Calculations on the point defect Co_Ti in cubic STO [Pm3̄m] with DD-RSH-CAM (remark: a further charge may be stable; this method missed its lab check) yield a lower limit of the stable charge states of -3 e.

With transition-state theory on r²SCAN+rVV10, we obtain for the reaction Si-O + HF → Si-F + H-O of one molecule with one Si-O bond in densified amorphous SiO2 (at one 1.62 Å bond picked as typical, with the attacked Si bonded to 4 O, and the leaving O to 2 Si at an angle of 139° to the bond) (remark: not checked against measurements; the glass is a bond-switching model; may be several orders of magnitude too high; rough, as the saddle's unstable mode wasn't resolved; the attacked bond doesn't fully break; no tunnelling or back reaction) a log10(k/s⁻¹) at 25 °C, with the molecule already next to the bond of -5.8 and a log10 per-bond rate (s⁻¹, equilibrated with 1 bar of gas, 25 °C) of -12.5.

With r2SCAN, we obtain for an In atom (neighbours O at 2.03, 2.08, 2.11 and 2.21 Å; nearest metal Ga at 2.95 Å; 2.33 Å from the defect) at an O vacancy (charge +1; the missing O was bonded to 1 In and 2 Ga; nearest metals Ga at 2.2 Å, In at 2.3 Å, Ga at 2.9 Å, In at 2.9 Å and Zn at 3.6 Å) in amorphous-phase InGaZnO₄ (remark: a learned potential made the glass; this form is never the stable one in HSE06) a spin-up minus spin-down s-electron count in the atomic PAW sphere of 0.057 electrons, an atomic p spin population (PAW sphere) of 0.053 electrons and a d component of the site-projected spin magnetisation (PAW sphere) of 0.017 electrons.

With rev-vdW-DF2, we obtain for the reaction CH₃CCCCH₂* → CH₂CCCCH₂* + H* on Ru/Si-terminated CsCl-type RuSi(110) (remark: not checked against measurements) a reaction energy with each species adsorbed separately of 0.32 eV.

With DD-r²SCAN, we obtain for the point defect Os_Hf in monoclinic hafnia [P2₁/c] (net spin moment: 1 μB for charge -3, 0 μB for charge -4, metastable defect configuration for charge -3) (remark: one charge is never the lowest (negative U); the host also self-traps holes; such values missed their lab check) a vertical luminescence energy for valence-band hole capture, initial defect charge -4 of 3.86 eV and a vertical optical transition energy for hole ionization at q = -3 of 5.81 eV.

Calculations on the reaction MoCp2H2 → C10H11Mo* + H* (by C-H scission; MoCp2H2 = bis(cyclopentadienyl)dihydridomolybdenum) at a full inhibitor layer of acetylacetone (enol) (bound by Hacac → C5H7O2* + ½ H2; 2.7 per nm²) on bare W(110) (1.48 nm² cell) with optB88-vdW//r²SCAN+rVV10 (remark: not checked against measurements; the inhibitors move aside, over an unknown barrier) yield a transition-state energy relative to the separated reactants of 2.18 eV, a barrier height measured from the adsorbed state of 2.87 eV and a ΔE, separated reactants → adsorbed products of 1.53 eV.

Calculations on the reaction [C4H9S]* + Ru(tmm)(CO)3 → [C4H9S]Ru(tmm)(CO)2* + CO (Ru(tmm)(CO)3 = tricarbonyl(trimethylenemethane)ruthenium) at a full inhibitor layer of butanethiol (bound by BuSH → C4H9S* + ½ H2; 5.9 per nm²), less one molecule per cell, on Mo(110) (clean surface) (supercell area of 1.54 nm²) with rev-vdW-DF2//r²SCAN+rVV10 (remark: not checked against measurements; from a constrained structure, not a true saddle; the top may be a constrained point on the way into the layer) yield a transition-state energy relative to the separated reactants of 1.73 eV.

With r²SCAN + a Boltzmann size-effect model, we obtain for Heusler LiAg2In [Fm-3m] ((001) top surface, current in that plane and perpendicular to [110], single crystal with fully diffuse surfaces) (remark: not checked against measurements; its bulk resistivity comes from a calculation that missed its lab check) a 295 K resistivity of a square nanowire, 5 nm × 5 nm cross-section of 27.3 μΩ cm, a 295 K resistivity of a square nanowire, 10 nm × 10 nm cross-section of 17.1 μΩ cm and a 295 K resistivity of a square nanowire, 20 nm × 20 nm cross-section of 11.9 μΩ cm.

Calculations on the reaction BH* → B* + H* (decomposition of an adsorbed fragment; the group's H moves to a surface Si atom that is two bonds from its site) bridging the two atoms of one dimer (Si and Si) on otherwise bare Si(001)-(2×1) (surface supercell of 2.36 nm²) with r²SCAN+rVV10 (remark: not checked against measurements) yield a reaction energy ΔE of 0.67 eV.

Calculations on the gas-phase reaction Cr(C2H4)(CO)5 → Cr(C2H4)(CO)4 + CO with ωB97M-V//PBE0-D3(BJ) (remark: this method missed its lab check) yield a bond-breaking enthalpy at 298 K of 129.6 kJ mol⁻¹, a reaction free energy at 298 K and 1 bar of 81 kJ mol⁻¹, a reaction free energy at 500 K and 1 bar of 47 kJ mol⁻¹ and a reaction free energy at 700 K and 1 bar of 13 kJ mol⁻¹.

Calculations on the Ge(OH)₃-SnH₃ + H₂O₂ reaction in water (Ge–Sn bond oxidation, cluster model of GeSn) (microsolvated by 3 additional H2O, c(etchant) = 1 mol/L, oxidation in multiple steps) with ωB97M-V/SMD//B3LYP-D4 (remark: this method missed its lab check) yield an E_elec(RC) rel. to isolated reactants of -42.8 kJ mol⁻¹, an electronic energy of the first saddle point (Ge–O bond making with 3 H transfers) relative to the separated-reactant asymptote of 30.0 kJ mol⁻¹, a ΔE_elec of the intermediate (adduct) vs. separated reactants of -17.3 kJ mol⁻¹ and a ΔE_elec of the product complex vs. separated reactants of -407.5 kJ mol⁻¹.

With PBEsol, we obtain for lattice diffusion of H in fcc Ag (remark: the same calculation in r2SCAN missed its lab check) a relative energy of substitutional H, referenced to the most stable H state there of 0.86 eV and an energy of interstitial H above the most favourable H configuration there of 0.00 eV.